Calculated properties

carbon in Fd-3m, Mo_C defect, charge 0, spin 1, about Td symmetry, nucleus: C with 4 C at 1.54 to 1.56 Å, 2.96 Å from the atom with the most spin, mean of 12 alike; HSE06; ¹³C isotropic hyperfine parameter a_iso -0.09 MHz; dipolar part of the ¹³C hyperfine interaction, (A∥ − A_iso)/2 0.69 MHz; Voronoi atomic spin population ρ 0.003 electrons; l = 1 component of the spin population in the atom's PAW sphere -0.001 electrons
4H-SiC in P63mc, As on Si's site next to Ti on Si's site, 4H polytype, charge 0, spin 1/2, on the hexagonal site of Si and the quasi-cubic site of Si, about Cs symmetry, nucleus: C with 2 Si at 1.86 Å, 1 As at 1.89 Å and 1 Ti at 2.13 Å, 2.13 Å from the atom with the most spin; DD-PBE0 on HSE06 geometries; ¹³C isotropic hyperfine parameter a_iso -13.3 MHz; dipolar part of the ¹³C hyperfine interaction, (A∥ − A_iso)/2 0.91 MHz; Voronoi atomic spin population ρ 0.023 electrons